r2SCAN run on Ti3AgAu2Al3 (Cmcm), (010) surface finished: work function = 4.22 eV
RPBE run on Zn3Cu2Ni2Ge(212) surface (Pmmn, orthorhombic) (remark: relaxed again to a volume 9% larger than its try's) finished: adsorption energy of H by RPBE = -0.27 eV
G₀W₀@r2SCAN run on Al7O9 (C2/m), start: r²SCAN finished: quasiparticle weight Z at the Fermi level by G0W0 from r2SCAN = 0.62, narrowing of the bands at the Fermi level by G0W0 from r2SCAN = -2 %, occupied bandwidth by G0W0 from r2SCAN = 11.50 eV
r2SCAN run on Ni3V2O8 (P4332), (100) surface finished: ionization potential = 6.25 eV
r2SCAN+rVV10 run on Cs2TeF4 (P4/mmm, tetragonal) finished: density = 4.33 g/cm³, cohesive energy = 3.54 eV/atom
r2SCAN run on TiKO2 (R-3m, rhombohedral) finished: bulk modulus = 113 GPa
PBEsol run on SnNb3Ti5O(031) surface (C2221, orthorhombic) finished: work function = 3.58 eV
r2SCAN run on NaLa(O2)2 (Pc), (22-1) surface finished: surface energy = 0.63 J/m2
an optimally tuned hybrid (PBE-based) run on HgF2 (P42/mnm) finished: tuned share of exact exchange at short range = 34.8 %, spread of the Wannier function that it's tuned on = 0.56 Å²
r2SCAN+rVV10 run on CuTe (R3m, rhombohedral) finished: bulk modulus = 37 GPa
HSE06 run on ordered Mg0.4Cd0.2Zn0.4S (Pmm2, orthorhombic), carriers: holes finished: hole mass in HSE06, in the lightest direction = 0.30 mₑ, assured density-of-states mass of the holes in HSE06 = 1.07 mₑ, complexity factor of the holes in HSE06 = 1.9, assured complexity factor of the holes in HSE06 = 1.9, least vertical distance from the holes' band to the next, near its edge, in HSE06 = 0.12 eV
r2SCAN, with faces that a learned potential relaxed and DFT didn't run on YHg2 (P6/mmm), face: (0 0 1) finished: formation energy of a 5 nm particle, from slabs that a learned potential relaxed and DFT didn't = -0.272 eV per atom